DFT results

Calculations on a sheet of PdTa2S3Se3 in Cm (1 layer) with DFT (LDA) yield a work function of 5.51 eV.
Calculations on Ag_Na in tetragonal CaNa2OF2 in P4/mmm (1 of 8 replaced) with PW91 yield a substitution energy of 2.22 eV.
Calculations on Mo8MnCoPt2Ni4 in I4/mmm with PET-OMat-S (machine-learned potential) yield a bulk modulus of 236 GPa.
Calculations on a neutral Ga-on-In antisite (site 3 of 4) in In4GaP5 in Cm (30-atom cell, from the pure elements) with DFT-PBE (remark: doubtful) yield a defect formation energy of -0.29 eV.
Calculations on the (001) cubic Na3SbS4 surface in I-43m (10.7 Å slab) with HSE06@PBE yield a calculated smallest direct gap of 3.161 eV.
Calculations on HfZr3O8 in P1 with r²SCAN+D3(BJ)-ATM yield an energy of formation of -3.78 eV/atom.
With r²SCAN+SOC, we obtain for neutral V_Ta in orthorhombic Al12WNbTa2 in Pmmm (32-atom simulation cell, with respect to the elemental phases) (remark: doubtful: it includes the strain energy of another functional's geometry) a defect formation energy of 2.04 eV.
With DFT-PBEsol, we obtain for orthorhombic PbAu4SiP4 in Amm2 (remark: doubtful: the cell and its end members may not have kept one structure) an energy of mixing from Au2PbP2 and Au2SiP2 in the Cmcm structure of -16.43 meV/atom.